Simulation summary

When trigonal HgZnSe$_2$ (space group P3m1) (P3m1 order with 38% unlike pairs) is calculated with PET-OMAD-S+D3(BJ) (machine-learned potential), the elastic Debye temperature is 184.2 K.
We ran r2SCAN meta-GGA on tetragonal PtSi (space group P4/nmm) and found that its elastic Debye temperature is 356.5 K.
We ran DFT-LDA on monoclinic Li$_2$SeO$_3$ (space group Cc) and found that its elastic Debye temperature is 428.9 K.
We ran DFT (PBE) on AlB2-type VB$_2$ (space group P6/mmm) and found that its elastic Debye temperature is 1131 K. In experiments on it, the Debye temperature is 850 K (calorimetric, low-temperature specific heat).
We ran DFT (PBE) on C7Si (space group P3m1) and found that its elastic Debye temperature is 1704 K.
We ran SevenNet-l3i5 (machine-learned potential) on monoclinic InAl$_4$Sb$_5$ (space group Cm) and found that its elastic Debye temperature is 202.5 K.
When hexagonal KSnP (space group P6$_3$mc) is calculated with DFT (PBEsol), the elastic Debye temperature is 253.1 K.
When In3Al2P4Sb (space group Cm) is calculated with PET-OMAD-S (machine-learned potential), the elastic Debye temperature is 306.7 K.
We ran DFT (PBEsol) on orthorhombic GaAlNP (space group Pmm2) and found that its elastic Debye temperature is 544.9 K.
We ran SevenNet-l3i5 (machine-learned potential) on VO$_2$(R) (remark: doubtful: it relaxed to a cell whose proportions differ from the given one's by over 8%) and found that its elastic Debye temperature is 679.3 K. Measurements on VO2 (semiconducting (low-temperature), P21/c) find a Debye temperature of 750 K (150 to 300 K, calorimetric, heat capacity).
We ran DFT (PBEsol) on delta-WN (space group P$\bar{6}$m2) (on the lattice of WC) and found that its elastic Debye temperature is 491.5 K.
We ran DFT (PBEsol) on cubic Ru$_2$FeSn (space group Fm$\bar{3}$m) and found that its elastic Debye temperature is 406.8 K.
We ran PET-OMAD-S (machine-learned potential) on rhombohedral MgZnO$_2$ (space group R$\bar{3}$m) and found that its elastic Debye temperature is 635.0 K.
We ran DFT (PBEsol) on tetragonal ZnLa$_2$O$_4$ (space group I4/mmm) and found that its elastic Debye temperature is 410.6 K.
We ran DFT (PBEsol) on AgTaS3 (space group R3c) and found that its elastic Debye temperature is 201.8 K.
When cubic CrN is calculated with DFT (PBE) (remark: not the ground state), the elastic Debye temperature is 655.9 K.